crystal, symmetry, method, E_f [eV atom⁻¹]
Ca2Li3N4P, "C2/m, No. 12", DFT (r2SCAN), -0.99
CsBa2Ta3O10, P4/mmm, r²SCAN+rVV10, -3.23
InLaLi2Mg12S16, "P4/mmm, No. 123", DFT (r2SCAN), -1.62
C3Nb2Ti, "Immm, No. 71", DFT (r2SCAN), -0.78
Hf3N6Y2, "C2/m, No. 12", DFT (r2SCAN), -1.91
HfMg5Na2Ru4Ta4, "P4mm, No. 99", DFT-PBEsol, -0.23
Nb4C3, Cmmm, DFT (r2SCAN), -0.63
Er3Pd2RuZr3, "P-62m, No. 189", DFT (r2SCAN), -0.52
BaSc2Se4, "Cmcm, No. 63", r²SCAN+rVV10, -2.10
MgO2V, "I41/amd, No. 141", hybrid DFT (HSE06), -2.64
HoLi2Te4Y, "P3m1, No. 156", r²SCAN+rVV10, -1.50
As2InTe2Y3, "P63/mmc, No. 194", DFT (r2SCAN), -1.47